Computed values

r²SCAN+SOC run on IrScGe (space group Pnma, No. 62) (remark: The undoped crystal's own electrons and holes change the coefficient by 10 μV/K or more up to 10²¹ per cm³ at 300 K, up to 10²¹ at 600 K and up to 10²¹ at 900 K, and the second set's often at heavier doping and lower temperature too. Those values, of which some even have their sign reversed, hang on the overlap, and on giving electrons and holes the same relaxation time. HSE06 gives these bands no gap) finished: undoped carriers of each sign (300 K) = 7.7e+20 per cm³, undoped carriers of each sign (600 K) = 8.7e+20 per cm³, undoped carriers of each sign (900 K) = 1e+21 per cm³
HSE06+SOC run on BiSrS₂F (space group P4/nmm, No. 129) finished: undoped carriers of each sign (600 K) = 1.1e+17 per cm³, undoped carriers of each sign (900 K) = 1.7e+18 per cm³
r²SCAN+SOC run on BiZnSr₂P (space group P2₁/m, No. 11) (remark: The undoped crystal's own electrons and holes change the coefficient by 10 μV/K or more up to 10¹⁸ per cm³ at 600 K and up to 10¹⁹ at 900 K, and the second set's often at heavier doping and lower temperature too. Those values hang on the gap, and on giving electrons and holes the same relaxation time. r2SCAN usually makes a gap too narrow. HSE06 gives these bands a gap of 0.68 eV) finished: undoped carriers of each sign (300 K) = 2e+15 per cm³, undoped carriers of each sign (600 K) = 5.5e+17 per cm³, undoped carriers of each sign (900 K) = 4.9e+18 per cm³
HSE06+SOC run on SnHgCu₂S₄ (space group Pmn2₁, No. 31) finished: undoped carriers of each sign (600 K) = 1.4e+16 per cm³, undoped carriers of each sign (900 K) = 3.3e+17 per cm³
r²SCAN+SOC run on Ba₃Te₂Se (space group Immm, No. 71) finished: undoped carriers of each sign (900 K) = 1.5e+15 per cm³
r²SCAN+SOC run on VAgF₆ (space group P4₂/mcm, No. 132) (remark: The undoped crystal's own electrons and holes change the coefficient by 10 μV/K or more up to 10¹⁹ per cm³ at 900 K, and the second set's often at heavier doping and lower temperature too. Those values hang on the gap, and on giving electrons and holes the same relaxation time. r2SCAN usually makes a gap too narrow. HSE06 gives these bands a gap of 2.40 eV; The holes are so heavy that they may hop rather than move in bands, which the calculation assumes) finished: undoped carriers of each sign (600 K) = 2.5e+16 per cm³, undoped carriers of each sign (900 K) = 2.6e+18 per cm³
r²SCAN+SOC run on WV₂O₈ (space group Cm, No. 8) finished: undoped carriers of each sign (900 K) = 2.3e+16 per cm³
r²SCAN+SOC run on Rb₂As₃ (space group Fmmm, No. 69) (remark: The undoped crystal's own electrons and holes change the coefficient by 10 μV/K or more up to 10¹⁸ per cm³ at 600 K and up to 10¹⁹ at 900 K, and the second set's often at heavier doping and lower temperature too. Those values hang on the gap, and on giving electrons and holes the same relaxation time. r2SCAN usually makes a gap too narrow. HSE06 gives these bands a gap of 0.93 eV) finished: undoped carriers of each sign (600 K) = 1.6e+17 per cm³, undoped carriers of each sign (900 K) = 3.2e+18 per cm³
r²SCAN+SOC run on AuLaTeS (space group R3̄m, No. 166) (remark: The undoped crystal's own electrons and holes change the coefficient by 10 μV/K or more up to 10¹⁹ per cm³ at 300 K, up to 10²⁰ at 600 K and up to 10²⁰ at 900 K, and the second set's often at heavier doping and lower temperature too. Those values, of which some even have their sign reversed, hang on the gap, and on giving electrons and holes the same relaxation time. r2SCAN can close a real gap) finished: undoped carriers of each sign (300 K) = 6.3e+18 per cm³, undoped carriers of each sign (600 K) = 1.6e+19 per cm³, undoped carriers of each sign (900 K) = 2.8e+19 per cm³
r²SCAN+SOC run on HgMg₂Te₃ (space group Cc, No. 9) finished: undoped carriers of each sign (900 K) = 3.1e+15 per cm³
r²SCAN+SOC run on Sr2AuSb (space group Fm-3m) (remark: The undoped crystal's own electrons and holes change the coefficient by 10 μV/K or more up to 10¹⁸ per cm³ at 600 K and up to 10¹⁹ at 900 K, and the second set's often at heavier doping and lower temperature too. Those values hang on the gap, and on giving electrons and holes the same relaxation time. r2SCAN usually makes a gap too narrow. HSE06 gives these bands a gap of 0.70 eV) finished: undoped carriers of each sign (600 K) = 1.1e+17 per cm³, undoped carriers of each sign (900 K) = 2.4e+18 per cm³
r²SCAN+SOC run on ZnCdTeSe (space group R3m, No. 160) finished: undoped carriers of each sign (600 K) = 6.5e+14 per cm³, undoped carriers of each sign (900 K) = 3.4e+16 per cm³
HSE06+SOC run on Sc₅RbTe₈ (space group C2/m, No. 12) finished: undoped carriers of each sign (600 K) = 5.3e+16 per cm³, undoped carriers of each sign (900 K) = 1.2e+18 per cm³
r²SCAN+SOC run on 1T-hafnium ditelluride (remark: The undoped crystal's own electrons and holes change the coefficient by 10 μV/K or more up to 10²⁰ per cm³ at 300 K, up to 10²⁰ at 600 K and up to 10²¹ at 900 K, and the second set's often at heavier doping and lower temperature too. Those values, of which some even have their sign reversed, hang on the overlap, and on giving electrons and holes the same relaxation time. r2SCAN can close a real gap. HSE06 gives these bands no gap) finished: undoped carriers of each sign (300 K) = 3.2e+20 per cm³, undoped carriers of each sign (600 K) = 3.7e+20 per cm³, undoped carriers of each sign (900 K) = 4.3e+20 per cm³
r²SCAN+SOC run on PdPb₂Cl₆ (space group P2₁/c, No. 14) finished: undoped carriers of each sign (900 K) = 9.2e+16 per cm³
r²SCAN+SOC run on CdY₂Ge₂ (space group P4/mbm, No. 127) (remark: The undoped crystal's own electrons and holes change the coefficient by 10 μV/K or more up to 10²¹ per cm³ at 300 K, up to 10²¹ at 600 K and up to 10²¹ at 900 K, and the second set's often at heavier doping and lower temperature too. Those values, of which some even have their sign reversed, hang on the overlap, and on giving electrons and holes the same relaxation time. r2SCAN can close a real gap. HSE06 gives these bands no gap) finished: undoped carriers of each sign (300 K) = 1.2e+21 per cm³, undoped carriers of each sign (600 K) = 1.2e+21 per cm³, undoped carriers of each sign (900 K) = 1.3e+21 per cm³
r²SCAN+SOC run on 3R-Lu₂CCl₂ (remark: The undoped crystal's own electrons and holes change the coefficient by 10 μV/K or more up to 10¹⁹ per cm³ at 900 K, and the second set's often at heavier doping and lower temperature too. Those values hang on the gap, and on giving electrons and holes the same relaxation time. r2SCAN usually makes a gap too narrow. HSE06 gives these bands a gap of 1.68 eV) finished: undoped carriers of each sign (600 K) = 5.5e+15 per cm³, undoped carriers of each sign (900 K) = 4.2e+17 per cm³
HSE06+SOC run on HfLa₂N₂S₂ (space group I4/mmm, No. 139) finished: undoped carriers of each sign (900 K) = 2.3e+15 per cm³
HSE06+SOC run on Cu₂Ba₂S₃ (space group C2/m, No. 12) finished: undoped carriers of each sign (900 K) = 1.3e+16 per cm³
r²SCAN+SOC run on InSbSe4 (space group P2/m) (remark: The undoped crystal's own electrons and holes change the coefficient by 10 μV/K or more up to 10²⁰ per cm³ at 300 K, up to 10²¹ at 600 K and up to 10²¹ at 900 K, and the second set's often at heavier doping and lower temperature too. Those values, of which some even have their sign reversed, hang on the overlap, and on giving electrons and holes the same relaxation time. r2SCAN can close a real gap. HSE06 gives these bands a gap of 0.11 eV) finished: undoped carriers of each sign (300 K) = 1.4e+20 per cm³, undoped carriers of each sign (600 K) = 1.9e+20 per cm³, undoped carriers of each sign (900 K) = 2.8e+20 per cm³
HSE06+SOC run on LaCaON (space group P4/mmm, No. 123) finished: undoped carriers of each sign (600 K) = 5.9e+15 per cm³, undoped carriers of each sign (900 K) = 2.2e+17 per cm³
HSE06+SOC run on Ca₃SrBa₂Te₆ (space group C2/m, No. 12) finished: undoped carriers of each sign (900 K) = 3.7e+14 per cm³
HSE06+SOC run on In₅Sr₃ (space group Cmcm, No. 63) finished: undoped carriers of each sign (300 K) = 2.2e+21 per cm³, undoped carriers of each sign (600 K) = 2.2e+21 per cm³, undoped carriers of each sign (900 K) = 2.2e+21 per cm³
hybrid DFT (HSE06) run on NiEr₂As₂ (space group P6₃/mmc, No. 194) finished: undoped carriers of each sign (300 K) = 6.5e+20 per cm³, undoped carriers of each sign (600 K) = 7.1e+20 per cm³, undoped carriers of each sign (900 K) = 7.9e+20 per cm³
HSE06+SOC run on half-Heusler BiCuMg finished: undoped carriers of each sign (300 K) = 1.3e+21 per cm³, undoped carriers of each sign (600 K) = 1.3e+21 per cm³, undoped carriers of each sign (900 K) = 1.3e+21 per cm³
r²SCAN+SOC run on SrCdBi2 (space group I4/mmm) (remark: The undoped crystal's own electrons and holes change the coefficient by 10 μV/K or more up to 10²⁰ per cm³ at 300 K, up to 10²¹ at 600 K and up to 10²¹ at 900 K, and the second set's often at heavier doping and lower temperature too. Those values, of which some even have their sign reversed, hang on the overlap, and on giving electrons and holes the same relaxation time. r2SCAN can close a real gap. HSE06 gives these bands no gap) finished: undoped carriers of each sign (300 K) = 2.1e+20 per cm³, undoped carriers of each sign (600 K) = 3e+20 per cm³, undoped carriers of each sign (900 K) = 4.1e+20 per cm³
r²SCAN+SOC run on Sn₅O₆ (space group P2₁/c, No. 14) finished: undoped carriers of each sign (900 K) = 3.3e+15 per cm³
HSE06+SOC run on MgMoN2 (space group P63/mmc) finished: undoped carriers of each sign (900 K) = 4.9e+16 per cm³
hybrid DFT (HSE06) run on tetragonal AgTmTe₂ finished: undoped carriers of each sign (900 K) = 9.8e+15 per cm³
r²SCAN+SOC run on TeSe₂ (space group P3̄m1, No. 164) (remark: The undoped crystal's own electrons and holes change the coefficient by 10 μV/K or more up to 10¹⁹ per cm³ at 300 K, up to 10²⁰ at 600 K and up to 10²⁰ at 900 K, and the second set's often at heavier doping and lower temperature too. Those values hang on the gap, and on giving electrons and holes the same relaxation time. r2SCAN usually makes a gap too narrow. HSE06 gives these bands a gap of 0.15 eV) finished: undoped carriers of each sign (300 K) = 1.1e+18 per cm³, undoped carriers of each sign (600 K) = 7.6e+18 per cm³, undoped carriers of each sign (900 K) = 2.5e+19 per cm³
r²SCAN+SOC run on antimony telluroiodide (space group C2/m, No. 12) (remark: The undoped crystal's own electrons and holes change the coefficient by 10 μV/K or more up to 10¹⁹ per cm³ at 900 K, and the second set's often at heavier doping and lower temperature too. Those values hang on the gap, and on giving electrons and holes the same relaxation time. r2SCAN usually makes a gap too narrow. HSE06 gives these bands a gap of 1.04 eV) finished: undoped carriers of each sign (600 K) = 2.7e+16 per cm³, undoped carriers of each sign (900 K) = 7.7e+17 per cm³
r²SCAN+SOC run on In₄As₃P (space group Pmm2, No. 25) (remark: The undoped crystal's own electrons and holes change the coefficient by 10 μV/K or more up to 10¹⁸ per cm³ at 600 K and up to 10¹⁹ at 900 K, and the second set's often at heavier doping and lower temperature too. Those values, of which some even have their sign reversed, hang on the gap, and on giving electrons and holes the same relaxation time. r2SCAN usually makes a gap too narrow. HSE06 gives these bands a gap of 0.59 eV) finished: undoped carriers of each sign (300 K) = 5.1e+15 per cm³, undoped carriers of each sign (600 K) = 2.7e+17 per cm³, undoped carriers of each sign (900 K) = 1.4e+18 per cm³